Task: estimate the HSE06 hybrid DFT result for magnesium titanium oxide (Mg6TiO8) (Fm-3m, cubic).
Answer: calculated energy gap 5.47 eV

Task: estimate the r2SCAN meta-GGA result for the Ni2In-type MnPtGa(10-12) surface.
Answer: surface energy per unit area 1.33 J/m^2

Task: estimate the r2SCAN meta-GGA result for Al5 Sb3 Te3 (Pmm2, orthorhombic).
Answer: electronic contribution to the dielectric constant from r2SCAN 8.49

Q: What does HSE06 with spin-orbit coupling give for tantalum telluride (Ta2Te3) (C2/m, monoclinic)?
A: The calculated energy gap is 0.00 eV.